Calculated properties

1. Cs₃HgF₆ (P2₁/c): r²SCAN hole effective mass along the b axis 6.6 m_e, mh* along a 7.2 m_e
2. Cs₃TlU₂Se₆ (C2/m): r2SCAN+rVV10 electron effective mass 40.00 m_e
3. Pa₂AsON (P3m1): r²SCAN Pa-projected spin moment magnitude from a calculation with spin-orbit coupling 0.18 μB
4. Ni₁₅GaGe₄ (P4/mmm): r²SCAN average volume per atom 11 Å3/atom
5. Ti3NbGa2N2 (P3m1): r²SCAN unscreened plasma energy of the conduction electrons 3.64 eV, minimum Drude plasma frequency over polarization directions 2.45 eV, lowest plasmon energy ħω_pl 15.98 eV, opaque-surface solar absorptance α_sol 45 %, daylight transmission at 10 nm thickness 18 %, width of the energy range where the principal components of Re ε differ in sign 0.00 eV
6. SrRhAs₂ (Imm2): r²SCAN reflectance at 450 nm 43 %, reflectance at 550 nm 43 %, reflectance at 633 nm 39 %, reflectance at 650 nm 39 %
7. KPr₂TaO₆ (C2/m): r²SCAN occupation n_2p per O atom 4.9, barycentre of the filled part of the O 2p band referenced to the valence band edge Ev -1.78 eV
8. Sc₈PdIn₃ (P6₃mc): r²SCAN density of states at the Fermi level 0.49 per eV per atom
9. La2Pd9Bi (P4/mmm): r²SCAN mean Bader charge on lanthanum atoms 1.48 e, mean Bader charge on palladium atoms -0.40 e, mean Bader charge on bismuth atoms 0.68 e
10. Ti₂Ni₂Sn (P4₂/mnm): r²SCAN resistivity × MFP, worst axis 34.7 ×10⁻¹⁶ Ω m²
11. Zr4Zn2In5 (P2/m): r²SCAN CIELAB lightness L* 77, CIELAB red-green coordinate a* 1, CIELAB b* 2, CIELAB chroma C* 2
12. ZrIrPdZn (I-4m2): r²SCAN Zr 4d projected DOS at the Fermi level (states/eV per Zr atom) 0.49, Ir 5d projected DOS at the Fermi level (states/eV per Ir atom) 0.18, Pd 4d projected DOS at the Fermi level (states/eV per Pd atom) 0.10, Zn 3d projected DOS at the Fermi level (states/eV per Zn atom) 0.008
13. Hf₆IrBi₂ (P-62m): r²SCAN interband ε2 at 3 eV 14, interband ε2 at 5 eV 13
14. Mg₇NiSi₄O₁₆ (P-1): r2SCAN+U shifted to the HSE06 gap E_onset (direct absorption, α = 1/μm) 6.25 eV, calculated absorption onset energy minus bandgap 0.64 eV, E_onset (direct absorption, α = 10/μm) 6.56 eV, direct absorption coefficient at 589 nm 0.00 per μm, photovoltaic efficiency limit of a 0.5 μm film from direct optical transitions 0.0 %
15. YSc₃Ni₄ (R-3m): r²SCAN average volume per atom 17 Å3/atom
16. FePt₉In₂ (P4/mmm): r²SCAN shear modulus μ 73.2 GPa, elastic modulus (E) 198 GPa, Poisson coefficient 0.35, calculated density 18 g/cm³, bulk modulus 227 GPa, elastic anisotropy (universal index) 0.40
17. Cd₂(C₄O₄)(OH)₂ (Pbca): HSE calculated band-gap energy 3.5 eV
18. NaNbO(SeO₃)₂ (Cmc2₁): r2SCAN+rVV10 elastic stiffness constant C44 45.8 GPa, elastic stiffness constant C55 40.8 GPa, elastic stiffness constant C66 28.2 GPa
19. NbV4Cr5 (P4/mmm): r²SCAN mean Bader charge on niobium atoms 0.25 e, mean Bader charge on vanadium atoms 0.45 e, mean Bader charge on chromium atoms -0.41 e
20. neodymium copper oxide (Cmce): r2SCAN+U mean Bader charge on neodymium atoms 2.16 e, mean Bader charge on copper atoms 1.15 e, mean Bader charge on oxygen atoms -1.37 e
21. CrMnSb₂ (P-3m1): r²SCAN interband ε2 at 0.5 eV 27, interband ε2 at 0.75 eV 21, interband ε2 at 1 eV 23, interband ε2 at 1.25 eV 21, interband ε2 at 1.5 eV 17, interband ε2 at 2 eV 14
22. GaTeS₃ (P2₁/c): r2SCAN+rVV10 mean Bader charge on gallium atoms 1.30 e, mean Bader charge on tellurium atoms 0.96 e, mean Bader charge on sulfur atoms -0.75 e
23. Ba3IrCl2 (C2/m): r2SCAN+rVV10 electronic density of states N(EF) with SO coupling 0.66 per eV per atom
24. Tl2Cu2ThTe4 (C2/m): r2SCAN+rVV10 formation energy relative to the convex hull 15 meV/atom, cohesion energy 3.89 eV atom⁻¹, calculated density 7.90 g/cm³, formation energy per atom including spin-orbit coupling -0.600 eV atom⁻¹
25. Ba2Ir3O8 (C2/m): r²SCAN B0 121 GPa
26. RbNaTeF₆ (P312): r²SCAN unsigned quadrupole coupling constant (QCC) of Na 1.21 MHz, highest Na NQR frequency 0.606 MHz, EFG Vzz (Te) 1.71 ×10²¹ V/m², quadrupole asymmetry parameter for tellurium 0.00, EFG Vzz (F) 8.65 ×10²¹ V/m², quadrupole asymmetry parameter for fluorine 0.04
27. CaIrZnGa (Cmc2₁): r²SCAN interband ε2 at 0.5 eV 60, interband ε2 at 0.75 eV 48, interband ε2 at 1 eV 31, interband ε2 at 1.25 eV 24, interband ε2 at 1.5 eV 23, interband ε2 at 2 eV 20
28. ZnGa₄Al₄ (I4/mmm): r²SCAN density of states at the Fermi level 0.36 per eV per atom
29. Na7O2I3 (I4/mmm): r²SCAN bulk/shear modulus ratio 1.58, longitudinal sound velocity vL 3.76 km/s, transverse elastic wave velocity vt 2.20 km/s, average sound speed v_avg 2.44 km/s, Debye temp. 257 K, minimum phonon thermal conductivity 0.57 W/m-K
30. C₁₀H₂₀Cl₂CuN₄O₁₀ (P-1): r2SCAN+rVV10 unsigned quadrupole coupling constant (QCC) of Cl 69.6 MHz, highest Cl NQR frequency 34.9 MHz
31. Ac3BiSn4O14 (R-3m): r²SCAN formation energy relative to the convex hull 0.0 meV/atom, cohesion energy 5.46 eV atom⁻¹, calculated density 8.26 g/cm³, formation energy per atom including spin-orbit coupling -2.450 eV atom⁻¹
32. CsPd(SO₄)₂ (P-1): r²SCAN magnetization M 0.1 μB per atom